formula & case & theory & remark & result \\
\hline
InGaZnO$_{4}$ in the R3m structure with 25% Nb occupancy of the Ga positions (dopant density 3.1×10²¹ cm⁻³) & crystal with Ga and Zn in separate layers, periodic array of neutral dopants, at the undoped r2SCAN lattice, site symmetry m, no spin-orbit coupling & r2SCAN & not checked against measurements; another form is close in energy, and other methods may prefer it; the band is ill-defined, so it's taken as rigid; dopant states pin the Fermi level, so the carrier count is an estimate & electron Fermi energy referenced to the conduction band edge 1.784 eV \\
cubic SiC (3C, F-43m) with 3.12% of the carbon atoms replaced by arsenic (1.5×10²¹ cm⁻³) & periodic array of neutral dopants, at the undoped r2SCAN lattice, no spin-orbit coupling & r2SCAN & not checked against measurements; the Fermi level is uncertain & electron Fermi energy referenced to the conduction band edge 0.576 eV \\
tetragonal SnO$_{2}$ (P42/mnm) with 2.08% of the O atoms replaced by H (1.1×10²¹ cm⁻³) & periodic array of neutral dopants, at the undoped r2SCAN lattice, no spin-orbit coupling & HSE06 on r²SCAN geometries & not checked against measurements & ε$_{F}$ − ε$_{c}$ for the undoped host with a jellium background at matched electron concentration 1.356 eV \\
InGaZnO$_{4}$ in the R3m structure with 25% Ta occupancy of the Ga positions (dopant density 3.1×10²¹ cm⁻³) & crystal with Ga and Zn in separate layers, periodic array of neutral dopants, at the undoped r2SCAN lattice, no spin-orbit coupling & LAK on r²SCAN geometries & not checked against measurements; dopant states pin the Fermi level, so the carrier count is an estimate & rigid-band Fermi level above the CBM of the pristine host at the same electron density 2.201 eV; DOS at the Fermi level in the rigid-band approximation (undoped host, same electron density) 3.9e+21 per eV per cm³ \\
tetragonal SnO$_{2}$ (P42/mnm) with 3.12% of the O atoms replaced by Br (1.7×10²¹ cm⁻³) & periodic array of neutral dopants, at the undoped r2SCAN lattice, site symmetry m, no spin-orbit coupling & r2SCAN & not checked against measurements; another form is close in energy, and other methods may prefer it & ε$_{F}$ − ε$_{c}$ for the undoped host with a jellium background at matched electron concentration 1.587 eV \\
monoclinic β polymorph of Ga$_{2}$O$_{3}$ (C2/m) with Ga-site Si doping (site fraction 4.17%, dopant density 1.6×10²¹/cm³) & periodic array of neutral dopants, site beside 4 O, at the undoped r2SCAN lattice, site symmetry m, no spin-orbit coupling & r2SCAN & not checked against measurements & electron Fermi energy referenced to the conduction band edge 1.343 eV \\
Bi-doped SiGe (F-43m, 7.3×10²⁰ cm⁻³, 3.12% of Si sites substituted) & ordered alloy, periodic array of neutral dopants, at the undoped r2SCAN lattice, no spin-orbit coupling & LAK on r²SCAN geometries & not checked against measurements; the band is ill-defined at some k-points; the Fermi level is uncertain & electron Fermi energy referenced to the conduction band edge 0.211 eV \\
heavily F-doped ZnO (P6₃mc) at a doping level of 8.8×10²⁰ cm⁻³ (2.08% of O replaced) & periodic array of neutral dopants, at the undoped r2SCAN lattice, no spin-orbit coupling & r2SCAN & not checked against measurements & rigid-band Fermi level above the CBM of the pristine host at the same electron density 1.060 eV; DOS at the Fermi level in the rigid-band approximation (undoped host, same electron density) 1.7e+21 per eV per cm³ \\
InGaZnO$_{4}$ in the R3m structure with 25% Zr occupancy of the Zn positions (dopant density 3.1×10²¹ cm⁻³) & crystal with Ga and Zn in separate layers, periodic array of neutral dopants, at the undoped r2SCAN lattice, no spin-orbit coupling & LAK on r²SCAN geometries & not checked against measurements & ε$_{F}$ − ε$_{c}$ for the undoped host with a jellium background at matched electron concentration 2.691 eV \\
tantalum-doped In$_{2}$O$_{3}$ (Ia-3) containing 9.5×10²⁰ cm⁻³ of substitutional Ta_In (3.12% of that sublattice) & periodic array of neutral dopants, site beside 6 O, at the undoped r2SCAN lattice, site symmetry 2, no spin-orbit coupling & r2SCAN & not checked against measurements; another form is close in energy, and other methods may prefer it & rigid-band Fermi level above the CBM of the pristine host at the same electron density 1.691 eV; DOS at the Fermi level in the rigid-band approximation (undoped host, same electron density) 2.4e+21 per eV per cm³ \\
SnO2 (P42/mnm) with Br on 2.08% of the O sites (1.1×10²¹ cm⁻³) & periodic array of neutral dopants, at the undoped r2SCAN lattice, site symmetry m, no spin-orbit coupling & r2SCAN & not checked against measurements; another form is close in energy, and other methods may prefer it & electron Fermi energy referenced to the conduction band edge 1.291 eV \\
InGaZnO$_{4}$ in the R3m structure with 11.1% Al occupancy of the Zn positions (dopant density 1.4×10²¹ cm⁻³) & crystal with Ga and Zn in separate layers, periodic array of neutral dopants, at the undoped r2SCAN lattice, no spin-orbit coupling & r2SCAN & not checked against measurements & electron Fermi energy referenced to the conduction band edge 1.328 eV \\
4H-SiC (P63mc) with Sb on 1.56% of the Si sites (7.6×10²⁰ cm⁻³) & periodic array of neutral dopants, site beside 4 C (hexagonal), at the undoped r2SCAN lattice, site symmetry 3m, no spin-orbit coupling & TASK on r²SCAN geometries & not checked against measurements; another form is close in energy, and other methods may prefer it & ε$_{F}$ − ε$_{c}$ for the undoped host with a jellium background at matched electron concentration 0.337 eV \\
ZnO (P63mc) at a doping level of 1.2×10²¹ cm⁻³ (2.78% substitution of Zn by Hf) & periodic array of neutral dopants, at the undoped r2SCAN lattice, no spin-orbit coupling & r2SCAN & not checked against measurements & rigid-band Fermi level above the CBM of the pristine host at the same electron density 1.677 eV; DOS at the Fermi level in the rigid-band approximation (undoped host, same electron density) 3.1e+21 per eV per cm³ \\
F-43m phase of SiGe with Sb-for-Ge substitution at 6.25% of the Ge positions (doping level 1.5×10²¹ cm⁻³) & ordered alloy, periodic array of neutral dopants, at the undoped r2SCAN lattice, no spin-orbit coupling & r2SCAN & not checked against measurements; the sampled k-points may miss some valleys & electron Fermi energy referenced to the conduction band edge 0.358 eV \\
GaN (P63mc) at a doping level of 1.2×10²¹ cm⁻³ (2.78% substitution of Ga by Ge) & periodic array of neutral dopants, at the undoped r2SCAN lattice, no spin-orbit coupling & LAK on r²SCAN geometries & not checked against measurements & electron Fermi energy referenced to the conduction band edge 1.293 eV \\